Formula	Symmetry	Case	Functional	Result
TiW3 intermetallic	Cmcm	dilute Cu dopant	r2SCAN	enthalpy of solution of Cu 0.59 eV; ΔH_sol(Cu) at saturation 0.94 eV; volume change per Cu solute atom -2.5 Å^3; heat of solution at saturation minus that from the element 0.35 eV
zirconium indium bismuth oxide (Zr30In5Bi18O)	P-31m	-	r2SCAN	mass density 9.54 g cm⁻³; ΔE vs. competing phases 53 meV per atom; E_coh 4.71 eV atom⁻¹; N(EF) 0.47 per eV per atom